formula  space group  system  theory  electronic DOS in a window of about ±0.4 eV centered on the Fermi energy [states/eV per atom]
Cr4TaSc  F-43m, cubic  -  r2SCAN+SOC  0.601
AgMg3Ba2  R-3m, rhombohedral  Cs on the Ba site (Cs_Ba), substituted fraction x = 1/8  r2SCAN+SOC  0.785